DFT results

Task: estimate the PET-MAD-S 1.6 (machine-learned potential) result for titanium substituting for scandium (Ti_Sc) in cubic ScTaCr4 (F-43m) (site fraction 1/4).
Answer: substitution energy -0.69 eV

Task: estimate the DFT-LDA result for antimony substituting for tellurium (Sb_Te) (next to 3 Pb and 3 Sn) in triclinic MgPb3Sn2Te6 (P-1) (site fraction 1/18) (remark: doubtful: it includes the strain energy of another functional's geometry).
Answer: substitution energy 0.92 eV

Q: What does DFT (PBEsol) give for nitrogen substituting for oxygen (N_O) (next to 2 Sb) in trigonal Ba3AlSb2O9 (P-3m1) (site fraction 1/18)?
A: The substitution energy is 3.43 eV.

Task: estimate the PET-OMat-S (machine-learned potential) result for tin substituting for silicon (Sn_Si) (site 3 of 3) in monoclinic Ca4Au5Si3 (Cm) (site fraction 1/9).
Answer: substitution energy -0.03 eV

Task: estimate the hybrid DFT (HSE06) result for antimony substituting for selenium (Sb_Se) (site 1 of 2) in monoclinic Li2BaSiSSe3 (Cm) (site fraction 1/12).
Answer: substitution energy 3.01 eV

Task: estimate the DFT (r2SCAN) result for iron substituting for copper (Fe_Cu) in tetragonal MoCuAl4 (P4/mmm) (site fraction 1/4).
Answer: substitution energy 0.97 eV

Q: What does SG4 give for bromine substituting for sulfur (Br_S) (site 1 of 2) in monoclinic Pb5S3Se2 (C2/m) (site fraction 1/9) (remark: doubtful: it includes the strain energy of another functional's geometry)?
A: The substitution energy is -0.04 eV.

Task: estimate the MACE-MPA-0 (machine-learned potential) result for iron substituting for molybdenum (Fe_Mo) in tetragonal TaMoN (P4/nmm) (site fraction 1/8).
Answer: substitution energy 0.85 eV

Task: estimate the MACE-MPA-0 (machine-learned potential) result for gallium substituting for tin (Ga_Sn) in monoclinic Mg2SnZnO4 (Pm) (site fraction 1/4).
Answer: substitution energy -0.87 eV

Q: What does DFT (r2SCAN) give for sodium substituting for hafnium (Na_Hf) in monoclinic HfNb2C2 (C2/m) (site fraction 1/7)?
A: The substitution energy is 4.36 eV.

Task: estimate the DFT (PBEsol) result for fluorine substituting for oxygen (F_O) (site 1 of 3) in keatite (silicon(IV) oxide) (site fraction 1/24).
Answer: substitution energy 2.62 eV

Task: estimate the hybrid DFT (HSE06) result for germanium substituting for oxygen (Ge_O) (site 3 of 4) in β-distrontium silicate (P2_1/c) (site fraction 1/16).
Answer: substitution energy 8.53 eV